{"formula": "isolated Re atom adsorbed on the basal plane of single-layer 1T-HfS2", "xc": "HSE06+D3(BJ)//r²SCAN+rVV10", "remark": "the same calculation in r2SCAN+rVV10 missed its lab check on metal adatoms", "adsorption energy from the free atom (negative if bound) [eV]": -3.542}
{"formula": "single W adatom on 1.5% biaxially tensile-strained Al(111)", "xc": "PBEsol", "remark": "the same calculation in r2SCAN+rVV10 missed its lab check on metal adatoms", "adsorption energy from the free atom (negative if bound) [eV]": -5.012}
{"formula": "a single Bi adatom on monolayer MoSe2", "xc": "rev-vdW-DF2", "remark": "the same calculation in r2SCAN+rVV10 missed its lab check on metal adatoms; a closer site of lower spin may have been missed", "adsorption energy from the free atom (negative if bound) [eV]": -0.408}
{"formula": "a single Ge adatom on Ni(100)", "xc": "RPBE", "remark": "not checked against measurements", "adsorption energy from the free atom (negative if bound) [eV]": -4.552}
{"formula": "W/Ti(2 ML)/Ta(110) (single adatom, pseudomorphic film)", "xc": "PBEsol", "remark": "the same calculation in r2SCAN+rVV10 missed its lab check on metal adatoms; the added element's arrangement is assumed", "adsorption energy from the free atom (negative if bound) [eV]": -6.664}
{"formula": "one adsorbed Cl atom on an Pd(100) substrate", "xc": "r²SCAN+rVV10", "remark": "not checked against measurements; the slab's magnetism may be an artefact", "adsorption energy from the free atom (negative if bound) [eV]": -3.716}
{"formula": "single Ni adatom on monolayer h-BN under 3% of biaxial tension", "xc": "r²SCAN+rVV10", "remark": "this method missed its lab check on metal adatoms", "adsorption energy from the free atom (negative if bound) [eV]": -0.878}
{"formula": "one adsorbed Nb atom on an Ag(100) substrate", "xc": "r²SCAN+rVV10", "remark": "this method missed its lab check on metal adatoms", "adsorption energy from the free atom (negative if bound) [eV]": -2.851}